Simulation summary

## V_O+H complex in a-InZnO with In:Zn = 1:3, mean over sites
r²SCAN results
remark: a learned potential made the glass; not checked against measurements
reaction energy per H for filling the vacancy from H<sub>2</sub> gas (negative = favorable), charge state 0 when empty and +1 when filled, Fermi level at the CBM: -0.85 eV
reaction energy per H for filling the vacancy from H<sub>2</sub> gas (negative = favorable), charge state +2 when empty and +1 when filled, Fermi level at the CBM: -0.14 eV

## O vacancy occupied by a single H atom in amorphous In-Ga-Zn-O (In:Ga:Zn = 2:3:1), mean over sites
DD-PBE0 results
remark: a learned potential made the glass; not checked against measurements
reaction energy per H for filling the vacancy from H<sub>2</sub> gas (negative = favorable), charge state 0 when empty and +1 when filled, Fermi level at the CBM: 0.16 eV
reaction energy per H for filling the vacancy from H<sub>2</sub> gas (negative = favorable), charge state +2 when empty and +1 when filled, Fermi level at the CBM: -0.85 eV

## oxygen vacancy occupied by one hydrogen atom in amorphous InGaZnO<sub>4</sub> (quench rate 270 K/ps), mean over 3 sites with 2 In + 1 Ga around the site
HSE results
remark: a learned potential made the glass; not checked against measurements
reaction energy per H for filling the vacancy from H<sub>2</sub> gas (negative = favorable), charge state 0 when empty and +1 when filled, Fermi level at the CBM: -0.31 eV

## an O vacancy holding one H in amorphous In-Ga-Zn oxide (In:Ga:Zn = 1:2:1), mean over 3 sites with 1 In + 2 Ga + 1 Zn around the site
HSE results
remark: a learned potential made the glass; not checked against measurements
reaction energy per H for filling the vacancy from H<sub>2</sub> gas (negative = favorable), charge state 0 when empty and +1 when filled, Fermi level at the CBM: -0.08 eV
reaction energy per H for filling the vacancy from H<sub>2</sub> gas (negative = favorable), charge state +2 when empty and +1 when filled, Fermi level at the CBM: -0.89 eV

## an O vacancy holding one H in amorphous In-Ga-Zn oxide (In:Ga:Zn = 1:1:4), mean over sites
HSE results
remark: a learned potential made the glass; not checked against measurements
reaction energy per H for filling the vacancy from H<sub>2</sub> gas (negative = favorable), charge state 0 when empty and +1 when filled, Fermi level at the CBM: -0.29 eV
reaction energy per H for filling the vacancy from H<sub>2</sub> gas (negative = favorable), charge state +2 when empty and +1 when filled, Fermi level at the CBM: -0.76 eV

## an O vacancy holding one H in amorphous Ga-Zn oxide (Ga:Zn = 1:2), mean over 4 sites with 2 Ga + 1 Zn around the site
HSE results
remark: a learned potential made the glass; not checked against measurements
reaction energy per H for filling the vacancy from H<sub>2</sub> gas (negative = favorable), charge state 0 when empty and +1 when filled, Fermi level at the CBM: -0.07 eV
reaction energy per H for filling the vacancy from H<sub>2</sub> gas (negative = favorable), charge state +2 when empty and +1 when filled, Fermi level at the CBM: -1.04 eV